Simulation summary

Task: estimate the DFT (r2SCAN) result for SrCaPd2Ga4 in #38.
Answer: permittivity at 633 nm (ε1) -6.1 and permittivity at 633 nm (ε2) 12

Task: estimate the DFT (r2SCAN) result for HfNiIrSn in #216.
Answer: permittivity at 633 nm (ε1) 11 and permittivity at 633 nm (ε2) 15

Q: What does DFT (r2SCAN) give for CaLa2Pd4As4 in Pmmm?
A: The permittivity at 633 nm (ε1) is 4.8 and the permittivity at 633 nm (ε2) is 14.

Task: estimate the DFT (r2SCAN) result for LaRhZn in #189.
Answer: permittivity at 633 nm (ε1) -0.29 and permittivity at 633 nm (ε2) 21

Q: What does r2SCAN+rVV10 give for Sr4Sb3 in I-43d?
A: The permittivity at 633 nm (ε1) is 7.8 and the permittivity at 633 nm (ε2) is 0.19.

Q: What does DFT (r2SCAN) give for Hf3CP2 in #164?
A: The permittivity at 633 nm (ε1) is 1.3 and the permittivity at 633 nm (ε2) is 8.1.

Task: estimate the DFT (r2SCAN) result for Ca6Ga5 in #71.
Answer: permittivity at 633 nm (ε1) -7.2 and permittivity at 633 nm (ε2) 8.5

Task: estimate the DFT (r2SCAN) result for CaMg2Zn in Cmcm.
Answer: permittivity at 633 nm (ε1) -13 and permittivity at 633 nm (ε2) 9.6

Task: estimate the DFT (r2SCAN) result for Ca2Pd3CuSb4 in #115.
Answer: permittivity at 633 nm (ε1) -3.5 and permittivity at 633 nm (ε2) 6.4

Task: estimate the DFT (r2SCAN) result for LaSn in #65.
Answer: permittivity at 633 nm (ε1) -1.2 and permittivity at 633 nm (ε2) 25

Task: estimate the r2SCAN+rVV10 result for TaNbSe in P4/nmm.
Answer: permittivity at 633 nm (ε1) -1.3 and permittivity at 633 nm (ε2) 16

Task: estimate the DFT (r2SCAN) result for ZrRh4Al5 in P4/mmm.
Answer: permittivity at 633 nm (ε1) -3.5 and permittivity at 633 nm (ε2) 17